Computed values

Calculations on the gas-phase reaction MoOCl4 → MoCl4 + O with ωB97M(2)//PBE0-D3(BJ) (remark: not checked against measurements) yield a reaction enthalpy at 298 K of 483.5 kJ/mol.
Calculations on vanadium on the Zr site in baddeleyite (zirconia) (charge +1, atom: O with 1 V at 1.73 Å and 2 Zr at 2.33 to 2.34 Å, 1.7 Å from the defect) with HSE06 ΔSCF on r²SCAN geometries (remark: such values missed their lab check) yield a core-level O 1s binding-energy shift (relative to the same site in the perfect crystal) of 1.07 eV and a core-level O 1s binding-energy shift (relative to the mean over O's sites in the perfect crystal) of 0.82 eV.
Calculations on intact adsorbed N2 on bare (110) face of RuAl (adsorption density 1.00 nm⁻²) with r²SCAN on r²SCAN+rVV10 geometries yield a work function with the adsorbate of 4.93 eV.
Calculations on the aqueous conversion of [MoO2(C9H6NO)(OH)(H2O)] (distorted octahedral, singlet, ligand bound by 1 phenolic O and 1 ring N) to [MoO3(C9H7NO)] (tetrahedral, singlet, ligand bound by 1 phenolic O, protonated at ring N) (balanced by liquid water; ligand, in any protonation state: 8-hydroxyquinolinate) with LC-ωPBE-D3(BJ)/SMD//B3LYP-D4 with no outer waters (remark: not checked against measurements) yield a standard Gibbs energy change at 25 °C of 14.5 kJ/mol.
With PBEsol on HSE06 geometries, we obtain for the model's 48 Hf atoms bonded to seven O in the orthorhombic HfO2 in a stack of orthorhombic HfO$_{2}$(100)/amorphous Al$_{2}$O$_{3}$ stack (remark: atoms' shifts narrowly missed their lab check; one small model of the interface; the frozen core made Hf's shifts 21% too large in test molecules) a mean initial-state Hf 4f binding-energy shift (relative to the mean line inside the orthorhombic HfO2) of -0.03 eV, a lowest initial-state Hf 4f binding-energy shift (relative to the mean line inside the orthorhombic HfO2) of -0.56 eV and a highest initial-state Hf 4f binding-energy shift (relative to the mean line inside the orthorhombic HfO2) of 0.48 eV.
Calculations on an O vacancy near the interface of amorphous Al2O3 on bixbyite In2O3(001) (1.1 Å into the amorphous Al2O3 from interface 2, total charge +1, reaction: H in the O vacancy → the vacancy + H on a nearby anion) with DFT (r2SCAN) (remark: one path at one site in one model; an end point may not be fully relaxed; the products have a lower arrangement; not checked against measurements) yield a reaction energy (final less initial state) of 0.84 eV.
With DFT (r2SCAN), we obtain for the hcp Ru(0001) / 7.2 F atoms per nm² / CsCl-type RuAl(110) junction (listed from the bottom up, matched at 15:8 surface cells, strained by up to 2%, close-packed rows parallel) (remark: an idealized interface; a lower structure may exist) a mean Bader charge of the interlayer's F atoms of -0.96 e, a shortest F-Al distance of 1.78 Å and a shortest F-Ru distance of 2.59 Å.
Calculations on Lu-substituted wurtzite AlN (16.7% cation-site substitution) (film orientation (0001), biaxial strain -3%, one Al$_{40}$Lu$_{8}$N$_{48}$ SQS, switching path: uniform, via layered hexagonal) with r²SCAN+rVV10 (remark: not checked against measurements) yield a switching barrier of 618.0 meV per formula unit, an energy of the reversed state relative to the start, with the dopants left in place of 4.6 meV per formula unit and a spontaneous polarization (half the charge switched along c) of 137.9 μC/cm².
Calculations on the P21/c monoclinic phase of HfO$_{2}$ with Zn dopants at 9.38% of cation sites and charge-neutralizing O vacancies at 4.69% of sites (zero stress, one Hf$_{29}$Zn$_{3}$O$_{61}$ special quasirandom structure (SQS)) with r²SCAN+rVV10 (remark: not checked against measurements) yield a mean optical permittivity of 4.47.
With DD-PBE0 on HSE06 geometries, we obtain for a V$_\text{Si}$ center in zircon-type hafnium silicate (charge -2, spin 1, about C2 symmetry, nucleus: Hf with 8 O at 2.05 to 2.27 Å, 2.05 Å from the atom with the most spin, mean of 2 alike) (remark: this charge is never the stable one) a net spin on the atom (in its Voronoi cell) of -0.004 electrons.
With r²SCAN+rVV10, we obtain for the reaction B2H6(g) → BH3* + BH3(g) (dissociative adsorption) at the two atoms of one dimer (bare Ge and bare Ge) on otherwise H-terminated Si$_{0.75}$Ge$_{0.25}$(001)-(2×1), coherently strained to Si (−1.0% strain) (2.36 nm² supercell) (remark: this method missed its lab check on barriers; one random arrangement of the alloy; the products lie above the transition state; the saddle covers only part of the step) an activation barrier (from the adsorbed state) of 0.40 eV, a transition-state energy (relative to the separated reactants) of 0.10 eV and an overall barrier (largest rise from any state to a later one, desorption included) of 0.81 eV.
Calculations on the reaction Mo(N(CH3)2)4* → Mo(CH3NCH2)(N(CH3)2)3* + H* on Mo(110) precovered with 1.7 N(CH3)2 per nm² (1.75 nm² cell) with optB88-vdW//rev-vdW-DF2 (remark: the same calculation in rev-vdW-DF2 missed its lab check on clean surfaces' barriers) yield an activation barrier from the adsorbed reactant of 0.50 eV, an energy of the transition state relative to the gas-phase reactant of -3.19 eV and an energy of the transition state less that on the clean surface, both relative to the gas of 0.34 eV.
With DFT-PBEsol, we obtain for Cu substituting for Si at the coincidence interface of Si-terminated CoSi2(111) with Ta-terminated WC-type TaN(0001) (one solute atom per 0.86 nm², matched at 7:12 surface cells, rotated by 10.9°, TaN strained by -2.2% and -2.2%) (remark: not checked against measurements; an idealized interface, with no sites tried inside the TaN) a segregation energy from a substitutional site in bulk CoSi2 (negative if bound) (most stable site) of -0.77 eV.
With DFT (r2SCAN), we obtain for MnP-type PdSi(010) with one F adatom per surface cell (in-plane cell area 137 Å²) (remark: not checked against measurements) a fraction of reflected electrons that keep their in-plane wavevector of 0.75 and a fraction of electrons reflected into another band of 0.42.
With optB88-vdW//r²SCAN+rVV10, we obtain for the reaction N-H* + Ru(tmm)(CO)3 → N-Ru(CO)3(tmm·H)* (Ru(tmm)(CO)3 = tricarbonyl(trimethylenemethane)ruthenium) at a full inhibitor layer of butyltrihydroxysilane (bound by Si(nBu)(OH)3 + NH2* → SiC4H11O3* + NH3; 3.4 per nm²), less one molecule per cell, on amorphous Si3N4 with 4.3 NH2 and 4.3 NH per nm² (1.16 nm² cell) (remark: not checked against measurements; its edge-sharing tetrahedra may be unusually reactive; one patch of a glass that a learned potential made; the reference layer relaxed to a lower form; the slab has a lower form) a transition-state energy (relative to the separated reactants) of 1.13 eV, an activation barrier (from the adsorbed state) of 2.08 eV, a shift of the transition-state energy by the inhibitor (inhibited less uninhibited surface, each at its best site) of 1.00 eV and a reaction energy (from the separated reactants to the adsorbed products) of 0.50 eV.
Calculations on H-adatom-covered hexagonal MoSi$_{2}$(10$\bar{1}$1) (Si-terminated) (supercell area of 1.07 nm²) with rev-vdW-DF2 yield a work function (16.9 per nm²) of 4.54 eV, a mean Bader charge per adsorbate (16.9 per nm²) of -0.53 e, a work function (20.6 per nm²) of 4.17 eV and a mean Bader charge per adsorbate (20.6 per nm²) of -0.52 e.
With DD-r²SCAN, we obtain for a V$_\text{N}$ center in aluminum nitride (AlN) (total spin moment of 1 μB in the 0 charge state and 0 μB in the -1 charge state) (remark: the spin is unsure) a mass-weighted displacement ΔQ between the charge states (0/-1) of 1.49 amu^½ Å and a largest displacement of an atom between the charge states (0/-1) of 0.11 Å.
With RPBE//rev-vdW-DF2, we obtain for CHCCHCHCHC adsorbed on Cu(111) (remark: the same calculation in rev-vdW-DF2 missed its lab check) a formation energy (against CH4(g) and H2(g)) of 10.54 eV.
With hybrid DFT (HSE06), we obtain for Ni-for-Mo substitution in a freestanding 2H-phase MoS$_{2}$ monolayer (remark: a hybrid suits the metal reservoir poorly; a lower bound, as the guest's own compounds aren't counted; not checked against measurements) a formation energy when neutral (Mo-rich, with Ni from fcc Ni) of 5.03 eV and a formation energy when neutral (S-rich, with Ni from fcc Ni) of 2.10 eV.
Calculations on the reaction O-H* + SiMe3(NMe2) → O-SiMe3* + HNMe2 (first ligand exchange) on amorphous HfO$_{2}$ with a surface OH concentration of 6.7 per nm² (1.19 nm² supercell) with rev-vdW-DF2//r²SCAN+rVV10 (remark: not checked against measurements; one patch of a glass that a learned potential made) yield an adsorption energy before reaction (negative if bound) of -0.96 eV, a reaction energy (from the separated reactants to the separated products) of -0.71 eV, a reaction energy (from the separated reactants to the separated products, at the best site found) of -0.89 eV, a reaction energy (from the separated reactants to the adsorbed products, before desorption) of -1.24 eV and a desorption energy of the gaseous product of 0.53 eV.
With harmonic transition-state theory on rev-vdW-DF2, we obtain for the bond-scission step SiIN(C(CH$_{3}$)(NCH(CH$_{3}$)$_{2}$))(CH(CH$_{3}$)$_{2}$)(ad) → I(ad) + SiN(C(CH$_{3}$)(NCH(CH$_{3}$)$_{2}$))(CH(CH$_{3}$)$_{2}$)(ad) on the Si-terminated (111) facet of CoSi$_{2}$ (remark: this method missed its lab check on barriers) a log10 of the forward rate constant in s⁻¹ (200 °C) of 5.2, a log10 of the forward rate constant in s⁻¹ (300 °C) of 6.6, a log10 of the forward rate constant in s⁻¹ (400 °C) of 7.6 and a log10 of the backward rate constant in s⁻¹ (300 °C, per site at unit coverages) of 1.0.
With ωB97M-V/C-PCM//B3LYP-D4, we obtain for aqueous Si-N acid hydrolysis of Si(NH$_{2}$)$_{3}$-N(SiH$_{3}$)$_{2}$ (SiN cluster model) with H$_{3}$O⁺ (associative attack at 1 molar etchant, with 3 more water molecules included explicitly) (remark: this method missed its lab check; the change with temperature is unreliable; probably overstates the barrier, as another protonated group would leave first; ωB97M-V's Si-N barriers are far below those from measured etch rates) a log10 of the Eyring rate per bond in s⁻¹ (80 °C, 1 mol/L of etchant) of 0.3 and a log10 of the Eyring rate per bond in s⁻¹ (160 °C, 1 mol/L of etchant) of 2.4.
Calculations on the reaction O-H* + Ge2H6 → O-GeH3* + GeH4 on dried amorphous SiO2, with strained, exposed Si and 1.4 free OH per nm² (1.45 nm² cell, gas at 10 Pa) with transition-state theory on rev-vdW-DF2//r²SCAN+rVV10 (remark: this method missed its lab check on sticking probabilities; one patch of a glass that a learned potential made; the slab has a lower form; with estimated vibrations) yield a log10 of the net rate per site in s⁻¹, ignoring competing reactions (150 °C) of -20.3, a log10 of the net rate per site in s⁻¹, ignoring competing reactions (250 °C) of -16.6, a log10 of the net rate per site in s⁻¹, ignoring competing reactions (350 °C) of -14.1 and a log10 of the net rate per site in s⁻¹, ignoring competing reactions (450 °C) of -12.2.
With DFT (r2SCAN), we obtain for rhenium on an iridium site at a coherent twin boundary (CTB) on (111) in cubic iridium (Ir) (Fm$\bar{3}$m) a Bader charge of Re (on the site nearest the fault plane) of 0.81 e, a distance from Re to its nearest atom (on the site nearest the fault plane) of 2.693 Å, a Bader charge of Re (far from the fault) of 0.83 e, a distance from Re to its nearest atom (far from the fault) of 2.698 Å and a relaxation volume (far from the fault) of 0.3 Å³.